Q: What does r²SCAN give for ScAl₃ (scandium trialuminide) [R3̄m, No. 166]?
A: The mean Bader basin volume (Sc) is 11.7 Å³ and the mean Bader basin volume (Al) is 18.9 Å³.

Q: What does r2SCAN+rVV10 give for ZnSr₂SbAs [Cmc2₁, No. 36]?
A: The field gradient Vzz (Zn) is 11.5 ×10²¹ V/m², the field gradient's asymmetry (Zn) is 0.19, the quadrupole coupling size (Zn) is 34.1 MHz, the highest NQR line (Zn) is 10.1 MHz, the field gradient Vzz (Sb) is -9.91 ×10²¹ V/m² and the field gradient's asymmetry (Sb) is 0.71.

Task: estimate the r2SCAN+U result for MgFeV(P2O7)2 [P1].
Answer: elastic constant (C24) -5.8 GPa, elastic constant (C25) 5.2 GPa, elastic constant (C26) 9.7 GPa, elastic constant (C34) 3.3 GPa, elastic constant (C35) 5.2 GPa and elastic constant (C36) 23.0 GPa

Task: estimate the r²SCAN result for AgPd₅Ni₄ [P4/mmm, No. 123].
Answer: states at the Fermi level per eV per atom of its element (Ni 3d) 1.58, states at the Fermi level per eV per atom of its element (Pd 4d) 0.68 and states at the Fermi level per eV per atom of its element (Ag 4d) 0.065

Q: What does r2SCAN shifted to the HSE06 gap give for Rb₂ZnSe₂O₆ [R3̄m, No. 166]?
A: The refractive index at 589 nm (across c) is 1.86 and the refractive index at 589 nm (along c) is 1.71.

Task: estimate the r²SCAN result for GeNb₂O₆ [R3, No. 146].
Answer: electron density of states mass 14 m_e, effective density of conduction states at 300 K 1.3e+21 per cm³, distance to the next conduction band 0.40 eV, hole mass 8.7 m_e, hole density of states mass 8.8 m_e and effective density of valence states at 300 K 6.5e+20 per cm³

Task: estimate the r²SCAN result for LaSeF (lanthanum fluoride selenide) [P6̄m2, No. 187].
Answer: volume 21.4 Å³/atom

Task: estimate the r²SCAN result for Co₃ZrSi₂ [C2/m, No. 12].
Answer: net magnetic moment 0.00 μB/atom

Q: What does r²SCAN give for the Mössbauer hyperfine parameters of 119Sn in Sn₂Fe₁₀NiBa₂O₂₂ [P3̄m1, No. 164]?
A: The isomer shift against CaSnO3 or SnO2 (Sn) is 0.15 mm/s, the quadrupole splitting (Sn) is -0.11 mm/s, the field gradient Vzz (Sn) is 1.30 ×10²¹ V/m² and the field gradient's asymmetry (Sn) is 0.00.

Q: What does r2SCAN+rVV10 give for Zr₆FeLaCsCl₁₈ [P3̄1c, No. 163]?
A: The electron density of states mass is 8.0 m_e, the effective density of conduction states at 300 K is 5.7e+20 per cm³, the distance to the next conduction band is 0.00 eV, the hole mass is 46 m_e, the hole density of states mass is 19 m_e and the effective density of valence states at 300 K is 2.1e+21 per cm³.

Task: estimate the r²SCAN result for Rb2Cu(SO4)2·6H2O [P21/c].
Answer: elastic constant (C44) 9.8 GPa, elastic constant (C55) 16.5 GPa, elastic constant (C66) 6.9 GPa, elastic constant (C15) -7.3 GPa, elastic constant (C25) 1.2 GPa and elastic constant (C35) -3.3 GPa

Task: estimate the r2SCAN+rVV10 result for CsNaZnCl4 [P21/m].
Answer: energy above hull 21 meV/atom, cohesive energy 3.19 eV/atom and density 3.08 g/cm³

Q: What does r2SCAN+rVV10 give for Y3InTe6 [Cmc21]?
A: The distance to the next valence band is 0.21 eV.

Task: estimate the r2SCAN+rVV10 result for HgNaAs [Fddd, No. 70].
Answer: mean electron effective mass 0.37 m_e

Q: What does HSE06 give for C₁₂H₁₄ClN₃ [P1̄, No. 2]?
A: The calculated least direct gap is 2.47 eV and the calculated band gap with spin-orbit coupling is 2.46 eV.

Q: What does r²SCAN give for Ga₄PtIrSr₂ [Amm2, No. 38]?
A: The elastic constant (C11) is 99.4 GPa, the elastic constant (C12) is 75.1 GPa, the elastic constant (C13) is 36.8 GPa, the elastic constant (C22) is 137 GPa, the elastic constant (C23) is 33.1 GPa and the elastic constant (C33) is 86.9 GPa.